Simulation summary

Formula; Symmetry; Theory; N(E) within ~0.4 eV of EF [states/eV per atom]
Ni₆InGaN; F4̄3m; WC; 0.645